H2* dissociation to 2 H* on the Ru(0001) surface covered with 1.3 EtCp per nm², in-plane cell area 1.59 nm²
functional: r2SCAN+rVV10//rev-vdW-DF2
remark: not checked against measurements; an adsorbed state may be short-lived
ΔE of reaction with adsorbates at infinite separation: -0.76 eV

hydroxylated ZrO2(-111) in the monoclinic phase, with 4.5 bridging OH/nm², reaction O-H* + Hf(MeCp)2Me2 → O-Hf(MeCp)Me2* + MeCpH (Hf(MeCp)2Me2 = dimethylbis(methylcyclopentadienyl)hafnium), A = 1.33 nm² per cell
functional: optB88-vdW//r2SCAN+rVV10
remark: not checked against measurements
final-state energy with products adsorbed, relative to reactants at infinite separation: -1.59 eV
reaction energy to the fully separated products, referenced to the separated reactants: -0.74 eV
reaction energy between isolated reactants and isolated products, surface annealed: -1.11 eV
product desorption energy: 0.85 eV

surface step CH3N(ads) → CH3(ads) + N(ads) on CsCl-structured RuSi(110) with mixed Ru/Si termination
functional: RPBE//rev-vdW-DF2
remark: not checked against measurements
ΔE of reaction with adsorbates at infinite separation: 0.77 eV

hydroxylated hexagonal La2O3(0001), with 10.0 OH per nm², reaction OH* + MeSO3H → O3SMe* + H2O (surface group's replacement), 1.20 nm² cell
functional: RPBE//r2SCAN+rVV10
remark: not checked against measurements
reaction energy from separated reactants to separated products, best site found: -1.00 eV

aminated monoclinic-phase HfO2(001) whose surface holds 3.8 bridging NH2 and 3.8 bridging OH per nm², etch step HBr(g) → Br (on 1 Hf) + H (on 1 O) (HBr splitting its H-Br bond, starting over Hf and O), surface area of 1.06 nm² per cell
functional: rev-vdW-DF2//r2SCAN+rVV10
remark: not checked against measurements; the surface is metastable, as it has a lower form
reaction energy relative to the separated reactants: -1.25 eV

H-transfer step from adsorbed CH3C(CH2)(CH3)NH2 to the Cu(111) surface, CH3C(CH2)(CH3)NH2* → CH3C(CH)(CH3)NH2* + H*
functional: r2SCAN+rVV10//rev-vdW-DF2
remark: not checked against measurements
ΔE of reaction with adsorbates at infinite separation: 0.46 eV

AlH3* dissociation to AlH2* + H* on the Al3Sc(111) surface exposing both Al and Sc
functional: optB88-vdW//rev-vdW-DF2
remark: this method puts whole depositions too far uphill
ΔE of reaction with adsorbates at infinite separation: -0.39 eV

the reaction Co(CH2CHCH)* → Co* + CH2CHCH* on Co/Si-terminated CoSi(100)
functional: RPBE//rev-vdW-DF2
remark: this method puts whole depositions too far uphill
ΔE of reaction with adsorbates at infinite separation: 0.54 eV

surface step TaF5* + H* ⟶ TaF4* + HF* on TaSi2(10-12) terminated by Si
functional: optB88-vdW//rev-vdW-DF2
remark: this method puts whole depositions too far uphill
ΔE of reaction with adsorbates at infinite separation: 1.05 eV

clean Mo(110), reaction Ti(NMe2)4 → Ti(NMe2)3* + NMe2* (Ti(NMe2)4 = tetrakis(dimethylamido)titanium), A = 1.12 nm² per cell
functional: rev-vdW-DF2//r2SCAN+rVV10
remark: not checked against measurements
final-state energy with products adsorbed, relative to reactants at infinite separation: -2.73 eV

Si0.5Ge0.5(100)-(2×1) surface, each dimer atom capped by one F, etch step (*Si)2(*SiF)GeF + H(g) → (*Si)2GeHF + *SiF• (H• breaking the Ge-Si dimer bond, from the Ge side), 1.22 nm² cell, Ge site starting with one 1.74 Å bond to F and 2.40, 2.41 and 2.46 Å bonds to Si
functional: HSE06-D3(BJ)//r2SCAN+rVV10 with a ωB97M-V cluster correction
remark: not checked against measurements; one random arrangement of the alloy
reaction energy relative to the separated reactants: -1.35 eV

Al(N(CH3)2)(ads) → Al(ads) + N(CH3)2(ads) on W(110)
functional: rev-vdW-DF2
remark: this method puts whole depositions too far uphill
ΔE of reaction with adsorbates at infinite separation: -0.13 eV

bare TiN(100), etch step HBr(g) → Br (on 1 Ti) + H (on 1 N) (HBr splitting its H-Br bond, starting over Ti and N), 1.16 nm² cell
functional: r2SCAN+rVV10
remark: not checked against measurements; its electronic state is in doubt
reaction energy relative to the separated reactants: -1.58 eV

bare Ir(111), reaction ZnEt* → Zn* + Et* (further dissociation; following ZnEt2 → ZnEt* + Et*; the grafted Zn is bonded to three Ir of the surface), 1.02 nm² cell
functional: r2SCAN+rVV10
remark: not checked against measurements
reaction energy (ΔE_rxn): 0.12 eV

the reaction Al(C2H5)3Br* → Al(C2H5)3* + Br* on Al-terminated Al3Ta(110)
functional: rev-vdW-DF2
remark: this method puts whole depositions too far uphill
ΔE of reaction with adsorbates at infinite separation: -0.38 eV

CH2C(ads) → CH2(ads) + C(ads) on Rh(111)
functional: optB88-vdW//rev-vdW-DF2
remark: not checked against measurements
ΔE of reaction with adsorbates at infinite separation: 0.57 eV

Si(100)(2×1)-F, one F atop each dimer atom, etch step (*Ge)SiF3 + F2(g) → *GeF + SiF4(g) (F2 breaking the last Si-Ge back bond; once the site has reacted with 2 F2; Ge in place of two of the site's Si neighbours), surface area of 1.18 nm² per cell
functional: rev-vdW-DF2//r2SCAN+rVV10
remark: not checked against measurements
energy of the separated products relative to the separated reactants: -6.59 eV

a-SiO2 slab with 4.1 surface OH per nm², reaction O-H* + TaCl5 → O-TaCl4* + HCl, A = 1.45 nm² per cell
functional: ωB97M-V//r2SCAN+rVV10
remark: not checked against measurements; one patch of a glass that a learned potential made; the slab has a lower form
final-state energy with products adsorbed, relative to reactants at infinite separation: -1.23 eV
reaction energy to the fully separated products, referenced to the separated reactants: -1.03 eV
product desorption energy: 0.19 eV

dissociation of CH3NH2* into CH3NH* and H* on Si-terminated hexagonal MoSi2(10-11)
functional: r2SCAN+rVV10//rev-vdW-DF2
remark: not checked against measurements
ΔE of reaction with adsorbates at infinite separation: -0.64 eV

amorphous TiO2 with 4.1 OH per nm², reaction [C4H9S]* + MoCl5 → Cl* + [C4H9S]MoCl4 at a full inhibitor layer of butanethiol (bound by BuSH + OH* → C4H9S* + H2O; 2.7 per nm²), less one molecule per cell,, 1.46 nm² cell
functional: r2SCAN+rVV10
remark: not checked against measurements; one patch of a glass that a learned potential made; the separated products may be too high
reaction energy to the fully separated products, referenced to the separated reactants: -0.66 eV

splitting of surface-bound MoO2NCl into surface-bound MoO2Cl and one nitrogen adatom on the (001) face of beta-Mo2N terminated by molybdenum and nitrogen
functional: optB88-vdW//rev-vdW-DF2
remark: this method puts whole depositions too far uphill
ΔE of reaction with adsorbates at infinite separation: -0.29 eV

the reaction AlH(CH3)2Br* + TiBr3* → Ti(CH3)Br3* + AlH(CH3)Br* on Al-terminated Al3Ti(110)
functional: RPBE//rev-vdW-DF2
remark: this method puts whole depositions too far uphill; the program warned about an electronic state
ΔE of reaction with adsorbates at infinite separation: -0.31 eV

phosphosilicate glass with one P to eight Si (modelled as Si32P4O74), reaction P-O + NH3 → P-NH2 + H-O of one molecule with one P-O bond, at one 1.59 Å bond picked for a low transition state, with the attacked P bonded to 4 O, and the leaving O to 2 P at an angle of 132° to the bond
functional: PBE0-D3(BJ) on r2SCAN+rVV10 geometries
remark: the same calculation in r2SCAN+rVV10 missed its lab check on reaction energies; the glass is a bond-switching model
net reaction energy E_rxn (reference: molecule in vacuum and empty glass matrix, negative values favorable): -0.05 eV

β-Si3N4(0001) with NH2 at 6.0 × 10¹⁴ cm⁻² and NH at 6.0 × 10¹⁴ cm⁻², reaction N-H* + SiH2Cl2 → N-SiHCl2* + H2 (first ligand exchange), in-plane supercell area of 1.50 nm²
functional: rev-vdW-DF2//r2SCAN+rVV10
remark: not checked against measurements; other bonds change too
E_rxn (non-interacting reactants to non-interacting products): -1.00 eV
energy of reaction with all products still adsorbed, relative to the isolated reactants: -1.07 eV
desorption energy E_des of the gaseous product: 0.07 eV

amorphous WO3 with 4.1 OH per nm² (a model of tungsten's native oxide), carrying the product of O-H* + MoO2Cl2 → O-MoO2Cl* + HCl, reaction MoO2Cl* + H2 → (MoO2Cl·H2)* (with its H-H bond parted), 1.46 nm² cell
functional: rev-vdW-DF2//r2SCAN+rVV10
remark: not checked against measurements; one patch of a glass that a learned potential made; the path was followed in a higher electronic state; the precursor's own reaction is doubtful
final-state energy with products adsorbed, relative to reactants at infinite separation: 0.06 eV

reaction TiCpCl3* + H* → TiCl3* + CpH* on Si-terminated TiSi(210) (axes b < c < a)
functional: r2SCAN+rVV10//rev-vdW-DF2
remark: this method puts whole depositions too far uphill
ΔE of reaction with adsorbates at infinite separation: 0.39 eV

amorphous MoO3 with an OH density of 4.1 nm⁻², as a model of native Mo oxide, reaction O-H* + MoO2Cl2 → O-MoO2Cl* + HCl at a full inhibitor layer of aniline (bound by aniline + OH* → C6H6N* + H2O; 2.7 per nm²), A = 1.46 nm² per cell
functional: HSE06-D3(BJ)//r2SCAN+rVV10
remark: not checked against measurements; one patch of a glass that a learned potential made
final-state energy with products adsorbed, relative to reactants at infinite separation: -0.61 eV
reaction energy to the fully separated products, referenced to the separated reactants: -0.22 eV

the reaction Al(N(CH3)2)2F* → Al(N(CH3)2)F* + N(CH3)2* on Al/Co-terminated CoAl(110)
functional: optB88-vdW//rev-vdW-DF2
remark: this method puts whole depositions too far uphill
ΔE of reaction with adsorbates at infinite separation: 0.25 eV

elementary step cyclo[CCHCH2CH2CHCH]* → cyclo[CCHCH2CHCHCH]* + H* on the Co(0001) surface
functional: rev-vdW-DF2
remark: not checked against measurements
ΔE of reaction with adsorbates at infinite separation: -0.29 eV

CH2OH(ads) → CH2(ads) + OH(ads) on ScSi(010) (Sc/Si termination, cell axes c < a < b)
functional: optB88-vdW//rev-vdW-DF2
remark: not checked against measurements; the program warned about an electronic state
ΔE of reaction with adsorbates at infinite separation: -1.27 eV

reaction Ir(acac)(CO)* → Ir(acac)* + CO* on Al/Ir-terminated IrAl(110), acac: acetylacetonate
functional: RPBE//rev-vdW-DF2
remark: this method puts whole depositions too far uphill
ΔE of reaction with adsorbates at infinite separation: 0.03 eV

surface decomposition of CH3CH2CH2* to CH3CH2CH* + H* on the Si termination of NiSi2(111)
functional: optB88-vdW//rev-vdW-DF2
remark: not checked against measurements
ΔE of reaction with adsorbates at infinite separation: 0.98 eV